- tetragonal LaInOSe2 (P4/nmm, no. 129): PBEsol harmonic mean of the directional hole effective masses 0.471 mₑ
- orthorhombic Cs3NbO4 (Imm2, no. 44): LDA+U (remark: doubtful) harmonic mean of the directional hole effective masses 4.870 mₑ
- monoclinic B2SbAs (Cm, no. 8), uniaxial strain ε = +2% along [100]: r2SCAN-L harmonic mean of the directional hole effective masses 0.288 mₑ, strain energy Es 4.538 meV per atom, longitudinal stress in uniaxial tension (+) or compression (−) 4.630 GPa
- rhombohedral LiYbS2 (R-3m, no. 166): PBEsol (remark: 4f levels left out) harmonic mean of the directional hole effective masses 0.787 mₑ, polycrystalline shear modulus in the Voigt-Reuss-Hill approximation 36.17 GPa, Young's modulus (Voigt–Reuss–Hill average) 89.14 GPa, C11 129.6 GPa, C12 33.47 GPa
- tetragonal B2PN (I-42d, no. 122): r2SCAN harmonic mean of the directional hole effective masses 0.817 mₑ, polycrystalline shear modulus in the Voigt-Reuss-Hill approximation 236.3 GPa, Young's modulus (Voigt–Reuss–Hill average) 535.5 GPa, C11 511.6 GPa, C12 110.6 GPa
- orthorhombic NaLi3ZrSe2S2 (Cmm2, no. 35): r2SCAN+SOC (remark: doubtful) harmonic mean of the directional hole effective masses 1.634 mₑ
- C12H16CdN2S8 (C2/m): r2SCAN+D3(BJ)-ATM (remark: doubtful) harmonic mean of the directional hole effective masses 3.043 mₑ
- CO2 (P42/mnm): LDA (remark: doubtful) harmonic mean of the directional hole effective masses 2.825 mₑ
- monoclinic C6H4Br2O2Se (Pc, no. 7), under an applied pressure of 0.5 GPa: HSE06+D3(BJ) (remark: doubtful) harmonic mean of the directional hole effective masses 4.318 mₑ
- rhombohedral SrBi2TiO6 (R3, no. 146): SCAN harmonic mean of the directional hole effective masses 2.616 mₑ, median energy of optical excitations 5.760 eV
- rhombohedral In6MoO12 (R-3, no. 148): mBJ (remark: doubtful) harmonic mean of the directional hole effective masses 2.442 mₑ
- monoclinic Ge2ZrSnO6 (Pm, no. 6): r2SCAN harmonic mean of the directional hole effective masses 1.185 mₑ
- monoclinic BeP2 (P2_1/c, no. 14): mBJ harmonic mean of the directional hole effective masses 0.519 mₑ
- tetragonal SeO3 (P-42_1c, no. 114), under an applied pressure of 2 GPa: r2SCAN+D3(BJ) (remark: doubtful) harmonic mean of the directional hole effective masses 6.555 mₑ
- triclinic C12H24N2S2 (P-1, no. 2): HSE06+D3(BJ) (remark: doubtful) harmonic mean of the directional hole effective masses 8.259 mₑ
- rhombohedral Ba4TiSn2RuO12 (R-3m, no. 166): PBEsol harmonic mean of the directional hole effective masses 2.624 mₑ, largest local magnetic moment (spin contribution) 1.362 μB
- Li2MgBeN2 (R3m): r2SCAN harmonic mean of the directional hole effective masses 0.770 mₑ
- Ga2O3 (Pnma): r2SCAN+D3(BJ) harmonic mean of the directional hole effective masses 2.936 mₑ
- orthorhombic RbKC2O2 (Cmcm, no. 63), uniaxial strain ε = +1.5% along [010]: PBEsol (remark: doubtful) harmonic mean of the directional hole effective masses 2.543 mₑ
- hexagonal ZnSe (P6_3mc, no. 186): PBEsol harmonic mean of the directional hole effective masses 0.234 mₑ [experiment: ZnSe (zincblende, F-43m): hole mass = 0.6 m_e]
- orthorhombic BeAsP (Pna2_1, no. 33): PBEsol harmonic mean of the directional hole effective masses 0.556 mₑ
- trigonal Hf2Sn3S6Se4 (P3m1, no. 156), under an applied pressure of 2 GPa: SCAN+rVV10 harmonic mean of the directional hole effective masses 0.338 mₑ
- orthorhombic GeSi2O6 (C222, no. 21), (001) in-plane biaxial strain of -0.8%: mBJ (remark: doubtful) harmonic mean of the directional hole effective masses 3.528 mₑ
- C9H8BrNTe (P-1): LDA harmonic mean of the directional hole effective masses 2.643 mₑ